TASK on r2SCAN geometries predicts that MgZnO2 (Pmc21) with Si on 6.25% of the Mg sites (1.3×10²¹ cm⁻³) (ordered alloy, periodic array of neutral dopants, at the undoped r2SCAN lattice, no spin-orbit coupling) (remark: not checked against measurements) has a Fermi energy EF above the conduction-band minimum (CBM) of 1.438 eV.